First-principles data

According to PET-OMat-S+D3(BJ) (machine-learned potential), the (001) face of AgTaS$_3$ (Pnma) (18.4 Å thick film) has a surface energy of 0.3 J/m2.
According to MACE-MPA-0 (machine-learned potential), the (11-20) face of HfTaSi$_2$ (R-3m) (5.5 Å thick film) has a surface energy of 1.7 J/m2.